Simulation summary

freestanding HfO2 membrane with (-111) faces and 6 cation layers, derived from the monoclinic P21/c polymorph, unpassivated, 44 Å² cell containing 2 Sm_Hf and 1 oxygen vacancy, dopants in the second cation layer from the surface by LDA on r²SCAN+rVV10 geometries (remark: not checked against measurements) => solution energy (taking up bixbyite Sm2O3 and giving off monoclinic HfO2) 0.330 eV per Sm, change in the vacuum level difference across the slab relative to the undoped slab (surface closer to the dopants minus surface farther away) 0.01 eV